| formula | space group | system | theory | lowest optical phonon at the zone centre (negative if imaginary) [cm⁻¹] |
|---|---|---|---|---|
| GaS | R-3m | -2.4% biaxial strain in the (0001) plane | SevenNet-0+D3(BJ) (machine-learned potential) | 55.32 |
| WC-type CrC | - | - | MACE-MPA-0 (machine-learned potential) | 368.3 |